Calculations on B4 magnesium oxide (+1.5% biaxial strain in the (0001) plane) with HSE03 yield a calculated band gap of 4.57 eV. In experiments on unstrained MgO (Fm-3m), the band gap is 8.0 eV (probably optical gap).